DFT results

r²SCAN gives PaZrOs (I4mm, #107) a bulk modulus B0 of 133 GPa.

r2SCAN+rVV10 gives SiSb4 (P21/m, #11) a ΔHf of 0.05 eV per atom.

r2SCAN+rVV10 gives C6Te2F12 (P21/c, #14) a rigidity modulus of 8 GPa and an E-modulus of 20 GPa.

r²SCAN predicts that KTcO(AsO4) (C2/c, #15) has a volumetric mass density of 4.56 g/cc, a formation energy ΔEcp relative to the most competing phases of 51 meV per atom and an atomization energy per atom of 4.68 eV per atom.

r²SCAN predicts that Ag2PdAl (P4/nmm, #129) has a V/N of 15.9 Å³ per atom.

r2SCAN+U predicts that BeMnF6 (Cc, #9) (species: F2, start: crystal) (remark: the crystal is unstable) has a ΔE for F2 release of 2.04 eV per molecule.

HSE predicts that Cs3Au3Bi2 (Cmce, #64) has a calculated band-gap energy of 1.52 eV.

HSE predicts that TlFeTe2 (C2/c, #15) has a calculated smallest direct band-gap energy Eg,dir of 1.25 eV and a calculated Eg^SOC of 1.15 eV. In the lab, TlFeTe2 (phase not stated) shows a band gap of 0.42 eV (electrical conductivity vs temperature).